First-principles data

rhombohedral Pb<sub>4</sub>S<sub>4</sub>SeSn [R-3m], +1% biaxial strain in the (0001) plane by vdW-DF-cx => volume 26 Å³ per atom
AgAl5 [C2/m] by EAM (force field) => lowest optical phonon at the zone centre (negative if imaginary) 95.82 cm⁻¹
delafossite AgAlO<sub>2</sub> [R-3m], +0.8% biaxial strain in the (0001) plane by r²SCAN => energy relative to the unstrained cell 1.518 meV/atom, mean in-plane stress, positive in tension 3.029 GPa
orthorhombic Ca-Ag-Au-Ga compound Ca<sub>2</sub>Ag<sub>5</sub>AuGa<sub>4</sub> [Immm] by PET-MAD-S 1.6 (machine-learned potential) => formation energy -0.3 eV per atom
tetragonal Mg-Rh-Al compound Mg<sub>3</sub>Rh<sub>4</sub>Al [P4/mmm] by optB86b-vdW => formation energy -0.6 eV per atom
tetragonal Co<sub>2</sub>AlGe (cobalt aluminum germanide) [P4/mmm], on the lattice of Co2AlSi by r²SCAN => lowest optical phonon at the zone centre (negative if imaginary) 180.9 cm⁻¹
Ba3MoO6 [C2/m], +0.75% biaxial strain in the (001) plane by r²SCAN => lattice constant a 10.58 Å, lattice constant b 6.137 Å, lattice constant c 6.300 Å, density 5.910 g/cm³, mean distance to the nearest neighbour 2.149 Å, shortest distance from O to its first shell of neighbours 1.930 Å
monoclinic Ca<sub>6</sub>Se<sub>5</sub> (calcium selenide) [C2/m] by HSE => volume 28 Å³ per atom
monoclinic Co-Ir-Ni compound CoIr<sub>3</sub>Ni [Cm] by HSE => calculated band gap 0.0 eV
CuBiO4 [I-4] by HSE => calculated smallest direct gap 1.976 eV
tetragonal Rb<sub>2</sub>CsIrCl<sub>6</sub> (rubidium cesium iridium chloride) [I4/m] by GGA-PBEsol => density 3.748 g/cm³, mean distance to the nearest neighbour 2.622 Å, lattice constant a 7.508 Å, lattice constant c 11.14 Å, mean distance from the Cs site to its 6 nearest neighbours 3.278 Å
orthorhombic Al<sub>3</sub>Co<sub>3</sub>Li<sub>3</sub>Nb<sub>2</sub>V [Imm2] by LDA => formation energy -0.4 eV per atom